First-principles data

rock-salt HfN (Fm-3m) | GGA-PBEsol | average DOS within approximately ±0.4 eV of the Fermi level: 0.305 states/eV per atom